Simulation summary

Crystal  Space group  System  Functional  Formation energy per atom [eV/atom]
ordered Cs₀.₅K₀.₅SnI₃  P4/mmm  1:1 superlattice  GGA-PBE  -1.00
InBSb₂  P-4m2  -  PBE+D3(BJ)  0.42